crystal & case & functional & remark & defect level (+5/0) above E$_{V}$ of a-In$_{2}$O$_{3}$ [eV] \\
\hline
O-vacancy defect with NH added, near the a-HfO$_{2}$/a-In$_{2}$O$_{3}$ heterointerface & 0.0 angstroms inside the HfO$_{2}$ (amorphous) from interface 1 & TASK & one site in one model; the glass itself may hold the carrier; the passivant doesn't stay bonded at the defect; the defect moves or rebonds away from this site; its depth differs with its charge; the same calculation in HSE06 missed its lab check & 0.81 \\